Simulation summary

crystal, method, remark, thermodynamic threshold energy at 0 K [eV]
the gas-phase dissociative electron attachment e⁻ + Ir(SiH3)(CO)3 → Ir(SiH3)(CO)2⁻ + CO, B2GP-PLYP-D3(BJ)//ωB97X-D3(BJ), not checked against measurements, -0.10
gas-phase dissociative ionization e⁻ + GeMe(CF3) → Ge(CF3) + CH3⁺ + 2 e⁻, B2GP-PLYP-D3(BJ)//ωB97X-D3(BJ), not checked against measurements, 12.56